DFT results

Mn₆Lu₂O₉ (#63)
functional: r2SCAN+U
net spin moment: 0.59 μB/atom

CrAsO3 (P-31c)
functional: r2SCAN+rVV10
net spin moment: 0.00 μB/atom

Ag2CdSnSe4 (Pmn21)
functional: r2SCAN+rVV10
net spin moment: 0.00 μB/atom

MnSbF₈ (#55)
functional: r2SCAN+U+rVV10
net spin moment: 0.00 μB/atom

Th₂C (#59)
functional: r2SCAN
net spin moment: 0.00 μB/atom

CsLi2SbS4 (I-42m)
functional: r2SCAN+rVV10
net spin moment: 0.00 μB/atom

zircon-type hafnium(IV) silicate
functional: PBEsol
net spin moment: 0.00 μB/atom

ilmenite-type TiSnO3 (R-3)
functional: PBEsol
net spin moment: 0.00 μB/atom

As2S3 (C2)
functional: r2SCAN+D4
net spin moment: 0.00 μB/atom

EuBe2Si2O7 (C2)
functional: r2SCAN
remark: the magnetic order is undecided
net spin moment: 0.58 μB/atom

YSbO₂S (#11)
functional: PBE
net spin moment: 0.00 μB/atom

Pb₉Rb₄ (#107)
functional: PBE
net spin moment: 0.00 μB/atom

IrRuFe (#10)
functional: r2SCAN
net spin moment: 0.00 μB/atom

LaZnAl3 (I4mm)
functional: r2SCAN
net spin moment: 0.00 μB/atom

AlTcSi (#43)
functional: r2SCAN
net spin moment: 0.00 μB/atom

GaCuLa₂O₆ (#87)
functional: r2SCAN
net spin moment: 0.00 μB/atom

CrNa₃O₄ (#121)
functional: r2SCAN
net spin moment: 0.12 μB/atom

Rh₄Co₃Mg (#229)
functional: r2SCAN
net spin moment: 1.28 μB/atom

VNbF₆ (#87)
functional: PBE
net spin moment: 0.00 μB/atom

BiTiZr (#139)
functional: r2SCAN
net spin moment: 0.00 μB/atom

rock-salt scandium monosulphide
functional: r2SCAN+rVV10
net spin moment: 0.00 μB/atom

CsMg2F5 (Imma)
functional: r2SCAN
net spin moment: 0.00 μB/atom

BiCuCs₂ (#63)
functional: r2SCAN+rVV10
net spin moment: 0.00 μB/atom

CdI2-type germanium(II) iodide
functional: r2SCAN+D4
net spin moment: 0.00 μB/atom

AlInI₄ (#88)
functional: optB86b-vdW
net spin moment: 0.00 μB/atom

Ba2BiIrO6 (R-3)
functional: PBE
net spin moment: 0.20 μB/atom

lanthanum ditelluride (#14)
functional: r2SCAN+rVV10
net spin moment: 0.00 μB/atom

Li2PtO2 (Immm)
functional: r2SCAN
net spin moment: 0.00 μB/atom

Fe₂MnSiN₄ (#121)
functional: r2SCAN
net spin moment: 0.00 μB/atom

NaTiTaO5 (C2/c)
functional: r2SCAN+U
net spin moment: 0.00 μB/atom

Sn₃Lu₅ (#193)
functional: r2SCAN
net spin moment: 0.00 μB/atom

PdK₂I₂Br₄ (#139)
functional: r2SCAN+rVV10
net spin moment: 0.00 μB/atom